crystal  symmetry  system  functional  remark  formation enthalpy [eV]
cubic NbNi5  F-43m  neutral nickel-on-niobium antisite, Nb-rich case, periodic cell with 24 atoms  MS-B86bl  doubtful: it includes the strain energy of another functional's geometry  3.42
cubic double perovskite Ba2LuBiO6  -  neutral vacancy on the barium sublattice, relative to the pure elements, supercell of 30 atoms  r²SCAN  -  9.85
rhombohedral Ba2SrZn2Ga2  R-3m  neutral vacancy on the barium sublattice, relative to the pure elements, supercell of 28 atoms  r²SCAN  -  1.97
tetragonal uranium diantimonide  P4/nmm  neutral interstitial uranium, U-rich case, periodic cell with 24 atoms  PET-OMat-S (machine-learned potential)  -  1.60
tetragonal Ca3Mg2Ag  P4/mmm  neutral magnesium-on-silver antisite, relative to the pure elements, supercell of 24 atoms  LAK  doubtful: it includes the strain energy of another functional's geometry  0.44
trigonal Y3Ir2NiAl3  P31m  neutral interstitial aluminum, relative to the pure elements, supercell of 27 atoms  LAK  doubtful: it includes the strain energy of another functional's geometry  2.61
Ga3AlAs2Sb2  C2  neutral As vacancy (next to 2 Al and 2 Ga), 48-atom cell, from the pure elements  LDA  doubtful: it includes the strain energy of another functional's geometry  3.31
rhombohedral Ca4La  R-3m  neutral vacancy on the calcium sublattice (next to 9 Ca and 3 La), Ca-rich case, periodic cell with 35 atoms  PET-OMat-S (machine-learned potential)  -  1.09
tetragonal Ca4InSb  P4/mmm  neutral vacancy on the indium sublattice, relative to the pure elements, supercell of 24 atoms  r²SCAN  -  2.97
trigonal ordered HfSnS3.5Se0.5  P3m1  neutral vacancy on the hafnium sublattice (site 1 of 2), relative to the pure elements, supercell of 36 atoms  TPSS  doubtful: it includes the strain energy of another functional's geometry  7.05
monoclinic ordered CdSe0.25Te0.75  Pc  neutral vacancy on the tellurium sublattice (site 2 of 3), relative to the pure elements, supercell of 32 atoms  HSE  doubtful: it includes the strain energy of another functional's geometry  2.58
tetragonal BaCaSb  P4/nmm  neutral barium-on-calcium antisite, relative to the pure elements, supercell of 24 atoms  PET-OMat-S (machine-learned potential)  -  0.44
triclinic Pt2Au2Cu3  P-1  neutral copper-on-gold antisite, relative to the pure elements, supercell of 28 atoms  GGA-PBEsol  -  -0.17
monoclinic ordered InAs0.2Sb0.8  C2/m  neutral vacancy on the antimony sublattice (site 2 of 2), relative to the pure elements, supercell of 30 atoms  GGA-PBEsol  -  0.66
tetragonal Sc4Ru3Co  I4/mmm  neutral hydrogen interstitial defect, relative to the pure elements, supercell of 32 atoms  r²SCAN+rVV10+SOC  doubtful: it includes the strain energy of another functional's geometry  -0.90
InGa2As3  Pmm2  neutral Ga-on-In antisite, 24-atom cell, from the pure elements  AM05  doubtful: it includes the strain energy of another functional's geometry  -0.31
trigonal CdHg2Zn3S6  P3m1  neutral interstitial cadmium, relative to the pure elements, supercell of 48 atoms  PET-OMAD-S (machine-learned potential)  -  1.01
tetragonal Hf5Se4  I4/m  neutral vacancy on the hafnium sublattice (13-fold site), Hf-rich case, periodic cell with 27 atoms  LDA  doubtful: it includes the strain energy of another functional's geometry  1.79
monoclinic TiHf2NbC4  P2/m  neutral vacancy on the carbon sublattice (next to 3 Hf, 2 Nb and 1 Ti), relative to the pure elements, supercell of 32 atoms  GGA-PBEsol  -  0.98
tetragonal ZnGa5O8  I-4m2  neutral zinc-on-gallium antisite (4-fold site), relative to the pure elements, supercell of 28 atoms  GGA-PBEsol  -  -1.29
monoclinic Hf2TaSe3Te3  Cm  neutral tantalum-on-hafnium antisite (next to 2 Se and 4 Te), relative to the pure elements, supercell of 27 atoms  r²SCAN+D3(BJ)  -  1.95
monoclinic Ba4Bi2O  P21/m  neutral vacancy on the oxygen sublattice, relative to the pure elements, supercell of 28 atoms  r²SCAN+D3(BJ)  -  6.18
trigonal TiMoSiC3  P3m1  neutral vacancy on the carbon sublattice (site 2 of 6), relative to the pure elements, supercell of 48 atoms  r²SCAN+SOC  doubtful: it includes the strain energy of another functional's geometry  -0.23
monoclinic La5YIn6  C2/m  neutral vacancy on the lanthanum sublattice (site 1 of 3), relative to the pure elements, supercell of 24 atoms  r²SCAN+SOC  doubtful: it includes the strain energy of another functional's geometry  2.00